First-principles data

| Compound | Space group | System | Theory | Result |
|---|---|---|---|---|
| platinum copper antimonide (Pt5Cu4Sb) | C2/m | - | r²SCAN | calculated density 15.63 g/cc; formation energy with respect to competing phases 9 meV/atom; cohesive energy (E_coh) 4.87 eV atom⁻¹; Fermi-level density of states 0.33 per eV per atom |
| FeBF5 | C2/c | - | r2SCAN+U | calculated density 2.93 g/cc; formation energy with respect to competing phases -41 meV/atom |
| barium zinc bromide (BaZnBr4) | I4_1/a | - | HSE06 | calculated direct gap Eg^dir 4.90 eV |
| α-tungsten hexachloride | - | - | r2SCAN+rVV10 | net spin moment 0.00 μ_B/atom |
| rubidium vanadium molybdenum fluoride (RbVMoF6) | Pmmm | - | r2SCAN+U+rVV10 | highest magnetic moment on any atom 2.27 Bohr magnetons; magnetic polarization J 0.00 T; energy advantage of parallel spin alignment over the best alternative arrangement -61 meV per magnetic atom |
| sodium vanadium fluoride (Na7V2F11) | C2/m | - | r2SCAN+U | calculated density 2.94 g/cc; formation energy with respect to competing phases 88 meV/atom |
| titanium rhenium boride (TiReB4) | P6_3mc | - | PBE | calculated density 8.49 g/cc; formation energy with respect to competing phases 255 meV/atom; cohesive energy (E_coh) 6.85 eV atom⁻¹; Fermi-level density of states 0.29 per eV per atom |
| ZnK3PH2 | Cm | - | DD-r2SCANH with spin-orbit coupling | calculated bandgap energy 2.58 eV |
| AsO2Cl3 | P-1 | - | r2SCAN+D4 | calculated density 2.70 g/cc; formation energy with respect to competing phases 172 meV/atom |
| lead copper iodide (PbCuI3) | R-3 | - | r2SCAN+rVV10 | calculated density 5.92 g/cc; formation energy with respect to competing phases 42 meV/atom; cohesive energy (E_coh) 2.79 eV atom⁻¹ |
| potassium palladium iodide (K2PdI6) | I4/m | start: r²SCAN | G₀W₀@r2SCAN | lowest direct QP gap from one-shot GW starting from r2SCAN 1.24 eV; ΔEg (direct minus fundamental, G0W0 from r²SCAN) 0.07 eV |
| titanium iridium phosphide (TiIrP) | F-43m | - | HSE06 | calculated bandgap energy 1.83 eV |
| Ba6YCu3 | P-3m1 | - | r²SCAN | net spin moment 0.03 μ_B/atom |
| NaB2F7 | C2 | - | r²SCAN | shear modulus 9 GPa; Young's modulus (Y) 23 GPa |
| sodium tin nitride (NaSnN) | P6_3mc | - | r²SCAN | calculated density 4.89 g/cc; formation energy with respect to competing phases 17 meV/atom; cohesive energy (E_coh) 3.21 eV atom⁻¹ |
| YPtSn | I41md | - | r²SCAN | calculated density 9.39 g/cc; formation energy with respect to competing phases 197 meV/atom; cohesive energy (E_coh) 5.34 eV atom⁻¹; Fermi-level density of states 0.61 per eV per atom |